DFT results

Q: What does DD-r2SCANH give for anti-Ruddlesden–Popper Ca4As2O (I4/mmm) (-0.75% biaxial strain in the (100) plane)?
A: The theoretical VBM–CBM gap is 2.16 eV.

Task: estimate the DFT (LDA) result for Ni8B3C (P422).
Answer: DOS within ~0.4 eV of EF 0.624 states/eV per atom

Task: estimate the vdW-DF-cx result for C12H8Br2CuN4 (P-1) (remark: doubtful: the run may have ended in a false, metastable or unconverged electronic or spin state).
Answer: magnetization M 0.00 μB per atom

Task: estimate the PET-OMat-S (machine-learned potential) result for Ca2AuP (R3m).
Answer: K0 37 GPa

Task: estimate the DFT-HSE06 result for MgFeRh4Al2 (P4/mmm).
Answer: theoretical VBM–CBM gap 0.00 eV

Task: estimate the r2SCAN+rVV10 result for AgSnAs (R-3m).
Answer: DOS within ~0.2 eV of EF 0.263 states/eV per atom

Task: estimate the DFT-HSE06 result for Cs2PtTeO6 (P-3m1).
Answer: volume 19.8 Å³ per atom

Q: What does DFT-r2SCAN give for In4NP2Sb (P3m1) (P3m1 order with 10% unlike pairs)?
A: The volume is 25.0 Å³ per atom.

Task: estimate the DFT-PBEsol result for KAlTe2 (P4_2/m) (+3% biaxial strain in the (001) plane, other dimensions held).
Answer: theoretical VBM–CBM gap 1.91 eV

Q: What does DFT-r2SCAN give for CdPb3S3Se (R3m)?
A: The mh* (harmonic average over directions) is 0.326 m0.

Q: What does SevenNet-0 (machine-learned potential) give for Cr4N (Pm-3m)?
A: The K0 is 351 GPa.

Experimentally, Kr (solid, Fm-3m) has a band gap of 11.7 eV (from Wannier series limit, n=2 and 3 lines, optical exciton series).
Q: What does r2SCAN+rVV10 give for Kr (Fm-3m)?
A: The theoretical VBM–CBM gap is 7.98 eV.

Q: What does DFT-r2SCAN give for Mg4Zn4S7Se (P3m1) (+1.5% biaxial strain in the (10-10) plane)?
A: The elastic strain energy is 3.194 meV/atom and the mean in-plane normal stress in the tension-positive convention is 1.665 GPa.

Task: estimate the r2SCAN+D3(BJ) result for C12H11Cl3CoN6 (P-1) (at 0.5 GPa).
Answer: max. atomic spin moment ms 2.466 Bohr magnetons

Q: What does DFT (LDA) give for AuCrS2 (P2/c) (remark: not the ground state)?
A: The max. atomic spin moment ms is 2.752 Bohr magnetons.

Q: What does DFT-r2SCAN give for Au3Cu2 (R-3m)?
A: The DOS within ~0.2 eV of EF is 0.280 states/eV per atom.

Task: estimate the rev-vdW-DF2 result for SnTeS4 (P-1) (+0.5% biaxial strain in the (100) plane).
Answer: CBM effective mass 0.56 m0

Q: What does DFT-r2SCAN give for Fe5CoNi (Cm)?
A: The volume is 11.5 Å³ per atom.

Q: What does DFT-r2SCAN give for petzite (Ag3AuTe2)?
A: The E_form is -0.10 eV per atom.

Task: estimate the OFR2 result for Ba3Ga2Ge2 (Immm) (remark: doubtful: it includes the strain energy of another functional's geometry).
Answer: E_form -0.64 eV per atom

Task: estimate the DFT-r2SCAN result for CsCuF6 (R-3).
Answer: volume 16.4 Å³ per atom

Q: What does DD-r2SCANH give for C2H6Br5SeTa (Cmc2_1)?
A: The theoretical VBM–CBM gap is 3.99 eV.

Q: What does DFT-PBEsol give for Cu3VSe2Te2 (R3m)?
A: The theoretical VBM–CBM gap is 0.58 eV.

Q: What does DFT-PBEsol give for SrCu2SiS4 (I-4)?
A: The volume is 20.6 Å³ per atom.

Task: estimate the DFT-PBEsol result for Fr2ZnCdAs2 (P-6m2) (+1% biaxial strain in the (0001) plane).
Answer: theoretical VBM–CBM gap 0.00 eV

Q: What does DFT-PBEsol give for SrSc2ZrO6 (P4/mmm)?
A: The CBM effective mass is 0.77 m0.

Q: What does DFT-PBEsol give for Sc2In2GaN5 (R3m)?
A: The CBM effective mass is 0.45 m0.

Q: What does B1WC give for SrMg3PbN4 (P1) (Cm order with 36% unlike pairs) (remark: doubtful: a label or description may not fit the structure that was computed)?
A: The theoretical VBM–CBM gap is 1.47 eV.

Q: What does DFT-r2SCAN give for Bi2SO6 (Cmce)?
A: The mh* (harmonic average over directions) is 1.225 m0 and the 50th-percentile optical transition energy is 6.579 eV.

Q: What does PET-OMat-S (machine-learned potential) give for Sn2Zn5Se2Te5 (R3m)?
A: The E_form is -0.38 eV per atom.

Task: estimate the SevenNet-0 (machine-learned potential) result for Sc6CoSe2 (P-62m).
Answer: K0 84 GPa

Task: estimate the DFT-r2SCAN result for CuHf (Pm-3m).
Answer: volume 16.6 Å³ per atom